First-principles data

- K3Tm3ZrS8 (R-3m): r2SCAN+rVV10 EFG V<sub>zz</sub> (K) -2.17 ×10²¹ V/m², electric field gradient asymmetry η at the potassium nucleus 0.34, K quadrupolar coupling magnitude 3.16 MHz, highest pure quadrupole resonance frequency of potassium 1.61 MHz, EFG V<sub>zz</sub> (Zr) 1.18 ×10²¹ V/m², electric field gradient asymmetry η at the zirconium nucleus 0.00
- V<sub>2</sub>MnIr<sub>2</sub>CuAl<sub>2</sub> (P-4m2): r2SCAN EFG V<sub>zz</sub> (V) 1.04 ×10²¹ V/m², electric field gradient asymmetry η at the vanadium nucleus 0.98, V quadrupolar coupling magnitude 1.31 MHz, highest pure quadrupole resonance frequency of vanadium 0.252 MHz, EFG V<sub>zz</sub> (Cu) -0.56 ×10²¹ V/m², electric field gradient asymmetry η at the copper nucleus 0.00
- La<sub>2</sub>AuO<sub>2</sub> (I4/mmm): r2SCAN EFG V<sub>zz</sub> (La) 4.21 ×10²¹ V/m², electric field gradient asymmetry η at the lanthanum nucleus 0.00, La quadrupolar coupling magnitude 21.0 MHz, highest pure quadrupole resonance frequency of lanthanum 4.49 MHz, EFG V<sub>zz</sub> (O) 0.53 ×10²¹ V/m², electric field gradient asymmetry η at the oxygen nucleus 0.00
- Sc<sub>2</sub>Ru<sub>3</sub>Sn (P-3m1): r2SCAN EFG V<sub>zz</sub> (Sc) 0.74 ×10²¹ V/m², electric field gradient asymmetry η at the scandium nucleus 0.00, Sc quadrupolar coupling magnitude 3.93 MHz, highest pure quadrupole resonance frequency of scandium 0.843 MHz, EFG V<sub>zz</sub> (Sn) -4.17 ×10²¹ V/m², electric field gradient asymmetry η at the tin nucleus 0.00
- DyNi4As2 (P42/mnm): r2SCAN EFG V<sub>zz</sub> (Ni) -1.62 ×10²¹ V/m², electric field gradient asymmetry η at the nickel nucleus 0.03, Ni quadrupolar coupling magnitude 6.34 MHz, highest pure quadrupole resonance frequency of nickel 3.17 MHz, EFG V<sub>zz</sub> (As) 6.95 ×10²¹ V/m², electric field gradient asymmetry η at the arsenic nucleus 0.76
- NaGa<sub>2</sub>I<sub>3</sub> (I4/mmm): r2SCAN+rVV10 EFG V<sub>zz</sub> (Na) -0.17 ×10²¹ V/m², electric field gradient asymmetry η at the sodium nucleus 0.00, Na quadrupolar coupling magnitude 0.428 MHz, highest pure quadrupole resonance frequency of sodium 0.214 MHz, EFG V<sub>zz</sub> (Ga) 0.78 ×10²¹ V/m², electric field gradient asymmetry η at the gallium nucleus 0.00
- SrRhGeSi<sub>2</sub> (I4mm): r2SCAN EFG V<sub>zz</sub> (Sr) 1.28 ×10²¹ V/m², electric field gradient asymmetry η at the strontium nucleus 0.00, Sr quadrupolar coupling magnitude 9.42 MHz, highest pure quadrupole resonance frequency of strontium 1.57 MHz, EFG V<sub>zz</sub> (Rh) -1.79 ×10²¹ V/m², electric field gradient asymmetry η at the rhodium nucleus 0.00
- BiCu<sub>2</sub>Se<sub>3</sub> (Cc): r2SCAN+rVV10 EFG V<sub>zz</sub> (Bi) -13.5 ×10²¹ V/m², electric field gradient asymmetry η at the bismuth nucleus 0.49, Bi quadrupolar coupling magnitude 138 MHz, highest pure quadrupole resonance frequency of bismuth 22.6 MHz